DFT results

According to rMS-RPBEl, NbGaF6 (P312) has a hole mass (harmonic mean over directions) of 1.558 m_e.
According to LAK, O2 S1 Sc2 (P-3m1) (remark: doubtful: it includes the strain energy of another functional's geometry) has a formation energy of -3.35 eV/atom. As measured, O2 S1 Sc2 (hexagonal, P63/mmc) has a formation enthalpy of -3.789 eV/atom (298 K).
According to DD-PBE0, Ge1 Mg2 O6 Sn1 (R3) has a computed band gap of 6.15 eV.
At the PBEsol level, Si1 Sn1 Ti2 (I-4m2) shows an elastic constant C13 of 50.88 GPa, an elastic constant C33 of 257.6 GPa, an elastic constant C44 of 57.56 GPa, a Drude plasma energy (mean over directions) of 4.002 eV, a Drude plasma energy (in the basal plane) of 3.865 eV and a Drude plasma energy (along c) of 4.261 eV.